DFT results

According to r2SCAN+rVV10, Cs2BeSiS4 in C2 has a net moment of 0.00 μB/atom.
According to r2SCAN+rVV10, BaGaSi in P63/mmc has a net moment of 0.00 μB/atom.
At the r2SCAN+rVV10 level, KAsF6 in P312 shows a net moment of 0.00 μB/atom.
According to PBE0, cubic perovskite BaNbO3 in Pm-3m has a net moment of 0.00 μB/atom.
At the r2SCAN level, RbBrO3 in R3m shows a net moment of 0.00 μB/atom.
According to r2SCAN+rVV10, Th2AsON in P3m1 has a net moment of 0.00 μB/atom.
According to r2SCAN, B2 ZrRu has a net moment of 0.00 μB/atom.
According to r2SCAN, Pd3ZnIn2 in P-3m1 has a net moment of 0.00 μB/atom.
At the r2SCAN level, MoGaGe2 in P42/mnm shows a net moment of 0.00 μB/atom.
At the r2SCAN level, LuRuH3 in Pm-3m shows a net moment of 0.00 μB/atom.
At the r2SCAN level, RbLiS in Pnma shows a net moment of 0.00 μB/atom.
At the r2SCAN level, TaVH3 in P4/nmm shows a net moment of 0.00 μB/atom.
According to r2SCAN, Na3LuF6 in P21/m has a net moment of 0.00 μB/atom.
According to r2SCAN+rVV10, AgMo3Te3 in P6_3/m has a net moment of 0.00 μB/atom.
At the r2SCAN level, SrPd3Cu2 in P6/mmm shows a net moment of 0.00 μB/atom.
According to r2SCAN, Li2PdGe in Fm-3m has a net moment of 0.00 μB/atom.
According to HSE06+D3, Sn2P2S6 in R-3 has a net moment of 0.00 μB/atom.
At the r2SCAN+rVV10 level, Hf2TiC2Cl2 in R-3m shows a net moment of 0.00 μB/atom.
At the r2SCAN level, IrSnAs in F-43m shows a net moment of 0.00 μB/atom.
According to r2SCAN+rVV10, BaHSI in R3m has a net moment of 0.00 μB/atom.
According to r2SCAN, PbSnO3 in R-3 has a net moment of 0.00 μB/atom.
At the r2SCAN level, Li5Mg2N3 in R-3m shows a net moment of 0.00 μB/atom.
At the r2SCAN level, K2RhInH6 in Fm-3m shows a net moment of 0.00 μB/atom.
At the PBEsol level, Zr3CS2 in R-3m shows a net moment of 0.00 μB/atom.
According to r2SCAN, KLiTiS3 in C2/c has a net moment of 0.00 μB/atom.
At the r2SCAN+rVV10 level, ScNbTe2 in P-6m2 shows a net moment of 0.00 μB/atom.
According to r2SCAN+rVV10, K2LiAlH3F3 in R3m has a net moment of 0.00 μB/atom.
At the r2SCAN+U level, Li3WO4 in P-1 shows a net moment of 0.00 μB/atom.
At the r2SCAN+rVV10 level, KNdBi6 in Fm-3m (remark: 4f moments left out) shows a net moment of 0.00 μB/atom.
At the r2SCAN level, InSbO4 in P2/c shows a net moment of 0.00 μB/atom.
According to vdW-DF3-opt2, anatase TiO2 in I41/amd has a net moment of 0.00 μB/atom.
According to r2SCAN, TiP2 in Pnma has a net moment of 0.00 μB/atom.